First-principles data

| Compound | Symmetry | System | Functional | Remark | Computed energy gap between occupied and unoccupied states [eV] |
|---|---|---|---|---|---|
| InGaTe2 | P-6m2 | P substituting for Te (next to 3 Ga), 1 in 16 | vdW-DF-cx | doubtful: the moment doesn't fit the electron count, so bands are partly filled on this k-mesh | 0.000 |
| AlGaPSb | Cm | neutral Al antisite on the Ga site, -1.5% biaxial strain in the (10-10) plane of the ordered structure, 36-atom supercell | LDA | - | 0.197 |
| Mg4S3Te | Pm | Bi substituting for Te (site 2 of 2), 1 in 4 | PBE0 | - | 0.000 |
| CdZnO2 | Cm | neutral Cd vacancy, under +3% of biaxial strain in the (10-10) plane (on the ordered crystal's own axes), 36-atom cell | LDA | - | 0.000 |